Computed values

formula & system & theory & energy of mixing from ZrSnN2Cl2 and HfSnN2Cl2 as such sheets [meV/atom] \\
\hline
HfZrSn$_{2}$N$_{4}$Cl$_{4}$ & nanosheet & PET-OMat-S (machine-learned potential) & 0.296 \\